DFT results

Q: What does r2SCAN give for AlZnAu2Mg [P3m1, No. 156]?
A: The imaginary dielectric function ε2 (interband only) at 0.5 eV is 20, the imaginary dielectric function ε2 (interband only) at 0.75 eV is 6.6, the imaginary dielectric function ε2 (interband only) at 1 eV is 12, the imaginary dielectric function ε2 (interband only) at 1.25 eV is 19, the imaginary dielectric function ε2 (interband only) at 1.5 eV is 13 and the imaginary dielectric function ε2 (interband only) at 2 eV is 24.

Q: What does r2SCAN give for Ga3Y2Ge [Pmm2, No. 25]?
A: The imaginary dielectric function ε2 (interband only) at 0.5 eV is 11, the imaginary dielectric function ε2 (interband only) at 0.75 eV is 5.5, the imaginary dielectric function ε2 (interband only) at 1 eV is 7.5, the imaginary dielectric function ε2 (interband only) at 1.25 eV is 13, the imaginary dielectric function ε2 (interband only) at 1.5 eV is 22 and the imaginary dielectric function ε2 (interband only) at 2 eV is 31.

Task: estimate the r2SCAN result for Hf2CoNi [P4/mmm].
Answer: imaginary dielectric function ε2 (interband only) at 3 eV 14 and imaginary dielectric function ε2 (interband only) at 5 eV 13

Task: estimate the r2SCAN result for Au5Pd5Ca2 [Pmmm, No. 47].
Answer: imaginary dielectric function ε2 (interband only) at 0.5 eV 35, imaginary dielectric function ε2 (interband only) at 0.75 eV 23, imaginary dielectric function ε2 (interband only) at 1 eV 23, imaginary dielectric function ε2 (interband only) at 1.25 eV 25, imaginary dielectric function ε2 (interband only) at 1.5 eV 28 and imaginary dielectric function ε2 (interband only) at 2 eV 19

Q: What does r2SCAN give for Al3AuPd2Hf3 [P-62m, No. 189]?
A: The imaginary dielectric function ε2 (interband only) at 3 eV is 13 and the imaginary dielectric function ε2 (interband only) at 5 eV is 11.

Task: estimate the r2SCAN result for In9Ag3Sr [C2/m, No. 12].
Answer: imaginary dielectric function ε2 (interband only) at 3 eV 7.8 and imaginary dielectric function ε2 (interband only) at 5 eV 2.0

Q: What does r2SCAN give for SnRhCa [P4/nmm, No. 129]?
A: The imaginary dielectric function ε2 (interband only) at 0.5 eV is 18, the imaginary dielectric function ε2 (interband only) at 0.75 eV is 20, the imaginary dielectric function ε2 (interband only) at 1 eV is 21, the imaginary dielectric function ε2 (interband only) at 1.25 eV is 20, the imaginary dielectric function ε2 (interband only) at 1.5 eV is 18 and the imaginary dielectric function ε2 (interband only) at 2 eV is 15.

Q: What does r2SCAN give for BiCo6Sc12 [Im-3, No. 204]?
A: The imaginary dielectric function ε2 (interband only) at 3 eV is 16 and the imaginary dielectric function ε2 (interband only) at 5 eV is 7.3.

Task: estimate the r2SCAN+rVV10 result for Hf4Te5S [C2/m, No. 12].
Answer: imaginary dielectric function ε2 (interband only) at 0.5 eV 11, imaginary dielectric function ε2 (interband only) at 0.75 eV 8.7, imaginary dielectric function ε2 (interband only) at 1 eV 7.1, imaginary dielectric function ε2 (interband only) at 1.25 eV 8.1, imaginary dielectric function ε2 (interband only) at 1.5 eV 12 and imaginary dielectric function ε2 (interband only) at 2 eV 24

Q: What does r2SCAN give for Sc3CuC2 [P63/mmc]?
A: The imaginary dielectric function ε2 (interband only) at 3 eV is 8.4 and the imaginary dielectric function ε2 (interband only) at 5 eV is 5.6.

Task: estimate the r2SCAN result for Au2Pt2Ca7 [Imm2, No. 44].
Answer: imaginary dielectric function ε2 (interband only) at 0.5 eV 49, imaginary dielectric function ε2 (interband only) at 0.75 eV 35, imaginary dielectric function ε2 (interband only) at 1 eV 30, imaginary dielectric function ε2 (interband only) at 1.25 eV 27, imaginary dielectric function ε2 (interband only) at 1.5 eV 25 and imaginary dielectric function ε2 (interband only) at 2 eV 10

Q: What does r2SCAN give for Li2PtAu5 [I4/mmm]?
A: The imaginary dielectric function ε2 (interband only) at 3 eV is 9.6 and the imaginary dielectric function ε2 (interband only) at 5 eV is 5.0.

Task: estimate the r2SCAN result for Ni20Mg3P6 [Fm-3m, No. 225].
Answer: imaginary dielectric function ε2 (interband only) at 3 eV 12 and imaginary dielectric function ε2 (interband only) at 5 eV 6.3

Q: What does r2SCAN give for Fe6ZnInN2 [R-3m]?
A: The imaginary dielectric function ε2 (interband only) at 0.5 eV is 39, the imaginary dielectric function ε2 (interband only) at 0.75 eV is 43, the imaginary dielectric function ε2 (interband only) at 1 eV is 26, the imaginary dielectric function ε2 (interband only) at 1.25 eV is 19, the imaginary dielectric function ε2 (interband only) at 1.5 eV is 20 and the imaginary dielectric function ε2 (interband only) at 2 eV is 13.

Task: estimate the r2SCAN result for Sc2HfCuAu2Zn3 [Amm2].
Answer: imaginary dielectric function ε2 (interband only) at 3 eV 9.7 and imaginary dielectric function ε2 (interband only) at 5 eV 8.5

Q: What does r2SCAN give for Ti4MnPd [P4/mmm]?
A: The imaginary dielectric function ε2 (interband only) at 3 eV is 14 and the imaginary dielectric function ε2 (interband only) at 5 eV is 10.

Task: estimate the r2SCAN result for Cd2MgLa [Fm-3m, No. 225].
Answer: imaginary dielectric function ε2 (interband only) at 3 eV 10 and imaginary dielectric function ε2 (interband only) at 5 eV 5.3

Task: estimate the r2SCAN result for InAu3Ge [P21/m, No. 11].
Answer: imaginary dielectric function ε2 (interband only) at 0.5 eV 109, imaginary dielectric function ε2 (interband only) at 0.75 eV 89, imaginary dielectric function ε2 (interband only) at 1 eV 56, imaginary dielectric function ε2 (interband only) at 1.25 eV 39, imaginary dielectric function ε2 (interband only) at 1.5 eV 30 and imaginary dielectric function ε2 (interband only) at 2 eV 21

Task: estimate the r2SCAN result for Pd7Ba3B2 [R-3m, No. 166].
Answer: imaginary dielectric function ε2 (interband only) at 3 eV 13 and imaginary dielectric function ε2 (interband only) at 5 eV 5.8

Q: What does r2SCAN give for Ti4BC2 [Cmcm, No. 63]?
A: The imaginary dielectric function ε2 (interband only) at 3 eV is 14 and the imaginary dielectric function ε2 (interband only) at 5 eV is 11.

Task: estimate the r2SCAN+rVV10 result for Ge2Te2S [Cmc21, No. 36].
Answer: imaginary dielectric function ε2 (interband only) at 3 eV 20 and imaginary dielectric function ε2 (interband only) at 5 eV 6.8

Q: What does r2SCAN give for Cu4Y3Ge2 [P-62m, No. 189]?
A: The imaginary dielectric function ε2 (interband only) at 0.5 eV is 21, the imaginary dielectric function ε2 (interband only) at 0.75 eV is 17, the imaginary dielectric function ε2 (interband only) at 1 eV is 20, the imaginary dielectric function ε2 (interband only) at 1.25 eV is 15, the imaginary dielectric function ε2 (interband only) at 1.5 eV is 15 and the imaginary dielectric function ε2 (interband only) at 2 eV is 15.

Q: What does r2SCAN give for La2YRh9 [R-3m]?
A: The imaginary dielectric function ε2 (interband only) at 3 eV is 17 and the imaginary dielectric function ε2 (interband only) at 5 eV is 8.0.

Task: estimate the r2SCAN result for In3RhSc8 [P63mc, No. 186].
Answer: imaginary dielectric function ε2 (interband only) at 0.5 eV 54, imaginary dielectric function ε2 (interband only) at 0.75 eV 37, imaginary dielectric function ε2 (interband only) at 1 eV 32, imaginary dielectric function ε2 (interband only) at 1.25 eV 39, imaginary dielectric function ε2 (interband only) at 1.5 eV 27 and imaginary dielectric function ε2 (interband only) at 2 eV 19